DFT results

Formula	Symmetry	Case	Theory	Remark	Result
VWO₄	No. 65	-3% axial strain in the [100] direction	GGA-PBEsol	-	average DOS within approximately ±0.4 eV of the Fermi level 0.565 states/eV per atom; maximum local spin moment 1.288 μB; total energy per atom referenced to zero strain 16.07 meV/atom; σ (uniaxial, tension positive) -15.79 GPa
NbSiC₂	No. 156	-	GGA-PBEsol	-	average DOS within approximately ±0.4 eV of the Fermi level 0.257 states/eV per atom
CoNi3Si8	Pmmm	-	r²SCAN	doubtful: the k-mesh, or the interpolation on it, may be too coarse	average DOS within approximately ±0.4 eV of the Fermi level 0.159 states/eV per atom
Si₆C₅Ge	No. 8	+1% equibiaxial strain in (001)	GGA-PBE	-	average DOS within approximately ±0.4 eV of the Fermi level 0.097 states/eV per atom; total energy per atom referenced to zero strain 2.902 meV/atom; mean in-plane stress σ_∥ (positive = tensile) 4.009 GPa
Ga₈CoY₂	No. 123	-	r²SCAN+rVV10	-	average DOS within approximately ±0.4 eV of the Fermi level 0.320 states/eV per atom
Mn2FeTe3	R32	-2.25% biaxial strain in the (0001) plane	DFT-LDA	-	average DOS within approximately ±0.4 eV of the Fermi level 1.157 states/eV per atom; spin polarisation in the vicinity of the Fermi level -43.34 %; maximum local spin moment 3.410 μB
Be12Co	I4/mmm	-0.5% biaxial strain in the (001) plane	GGA-PBEsol	-	average DOS within approximately ±0.4 eV of the Fermi level 0.165 states/eV per atom; total energy per atom referenced to zero strain 0.484 meV/atom; mean in-plane stress σ_∥ (positive = tensile) -1.865 GPa
Ag₆MgP₄	No. 187	-	revPBE	-	average DOS within approximately ±0.4 eV of the Fermi level 0.331 states/eV per atom
lautite (CuAsS)	Pnma	+2.25% biaxial strain in the (001) plane, other dimensions held	vdW-DF-cx	-	average DOS within approximately ±0.4 eV of the Fermi level 0.088 states/eV per atom
Ga₂CoMn	No. 139	-	GGA-PBEsol	-	average DOS within approximately ±0.4 eV of the Fermi level 0.677 states/eV per atom; maximum local spin moment 2.541 μB
ReSnS₂Se₂	No. 156	-2% equibiaxial strain in (0001)	r²SCAN+D3(BJ)	-	average DOS within approximately ±0.4 eV of the Fermi level 0.442 states/eV per atom; total energy per atom referenced to zero strain 12.14 meV/atom; mean in-plane stress σ_∥ (positive = tensile) -4.597 GPa
FeHfSr₂O₆	No. 225	FM	r²SCAN	doubtful	average DOS within approximately ±0.4 eV of the Fermi level 0.296 states/eV per atom; spin polarisation in the vicinity of the Fermi level -99.42 %
HfZr3Se8	R-3m	-	r²SCAN	-	average DOS within approximately ±0.4 eV of the Fermi level 0.295 states/eV per atom
NaYIr5Ag5	Cmm2	-	r²SCAN	-	average DOS within approximately ±0.4 eV of the Fermi level 0.573 states/eV per atom
HfTa2WC4	R3m	-3% biaxial strain in the (0001) plane, other dimensions held	r²SCAN	-	average DOS within approximately ±0.4 eV of the Fermi level 0.275 states/eV per atom; total energy per atom referenced to zero strain 53.30 meV/atom; mean in-plane stress σ_∥ (positive = tensile) -26.96 GPa
Ta₄Se₅S₃	No. 8	-	r²SCAN+D3(BJ)	-	average DOS within approximately ±0.4 eV of the Fermi level 0.521 states/eV per atom